{"compound": "Ra5Hg4Sb2", "space_group": "P-3m1", "method": "r2SCAN+D4", "density [g/cm³]": 7.26, "states at Fermi level [per eV per atom]": 0.438}
{"compound": "Tl₃W₂O₈", "space_group": "R-3m, #166", "method": "r2SCAN meta-GGA", "density [g/cm³]": 8.06, "energy above competing phases [meV/atom]": 95, "cohesive energy [eV/atom]": 5.18}
{"compound": "PtAlSi", "space_group": "F-43m, #216", "method": "r2SCAN meta-GGA", "density [g/cm³]": 8.52, "energy above competing phases [meV/atom]": -30, "cohesive energy [eV/atom]": 5.44, "states at Fermi level [per eV per atom]": 0.30}
{"compound": "LaMgAgAs₂", "space_group": "P3m1, #156", "method": "r2SCAN+rVV10", "density [g/cm³]": 5.93, "energy above competing phases [meV/atom]": -15, "cohesive energy [eV/atom]": 4.09}
{"compound": "Co2Pt3O8", "space_group": "R-3m", "method": "r2SCAN+U", "density [g/cm³]": 9.10, "energy above competing phases [meV/atom]": 132}
{"compound": "Hf₅Pt₂Cu₃In₃Sn₂", "space_group": "R3m, #160", "method": "r2SCAN+rVV10", "density [g/cm³]": 11.34, "cohesive energy [eV/atom]": 5.43}
{"compound": "KCuSe", "space_group": "P63/mmc", "method": "r2SCAN+rVV10", "density [g/cm³]": 4.27, "energy above competing phases [meV/atom]": 11, "cohesive energy [eV/atom]": 3.39}
{"compound": "Mo₇Se₈", "space_group": "P3₁, #144", "method": "r2SCAN meta-GGA", "density [g/cm³]": 6.85, "energy above competing phases [meV/atom]": 70, "cohesive energy [eV/atom]": 4.50, "states at Fermi level [per eV per atom]": 0.25}
{"compound": "SrRu₂As₂", "space_group": "I4/mmm, #139", "method": "HSE06 hybrid DFT", "density [g/cm³]": 7.52, "energy above competing phases [meV/atom]": -138}
{"compound": "Cu₄MgO₅", "space_group": "I4/m, #87", "method": "r2SCAN+rVV10", "density [g/cm³]": 6.09, "cohesive energy [eV/atom]": 4.38}
{"compound": "Hf₃Os₂Sn₂", "space_group": "I4/mmm, #139", "method": "r2SCAN meta-GGA", "density [g/cm³]": 13.45, "cohesive energy [eV/atom]": 6.39, "states at Fermi level [per eV per atom]": 0.62}
{"compound": "Zr₃Ta₂N₆", "space_group": "R-3m, #166", "method": "r2SCAN meta-GGA", "density [g/cm³]": 8.76, "energy above competing phases [meV/atom]": 156, "cohesive energy [eV/atom]": 7.09, "states at Fermi level [per eV per atom]": 0.24}
{"compound": "As₂P₉", "space_group": "C2/c, #15", "method": "vdW-DF3-opt2", "density [g/cm³]": 2.89, "energy above competing phases [meV/atom]": 30}
{"compound": "Ta2C", "space_group": "P63mc", "observed": "Ta2C (hexagonal): density = 15.1 g/cm³ (298 K), cohesive energy = 8.58 eV per atom (atomization energy from thermochemical data at 298 K)", "method": "r2SCAN meta-GGA", "density [g/cm³]": 14.95, "energy above competing phases [meV/atom]": 43, "cohesive energy [eV/atom]": 8.50, "states at Fermi level [per eV per atom]": 0.25}
{"compound": "Tl2OsO5", "space_group": "P21/c", "method": "r2SCAN meta-GGA", "density [g/cm³]": 8.30, "energy above competing phases [meV/atom]": 32, "cohesive energy [eV/atom]": 4.30}
{"compound": "KBC₇", "space_group": "Pm, #6", "method": "r2SCAN meta-GGA", "density [g/cm³]": 1.89, "energy above competing phases [meV/atom]": 23, "cohesive energy [eV/atom]": 6.82, "states at Fermi level [per eV per atom]": 0.04}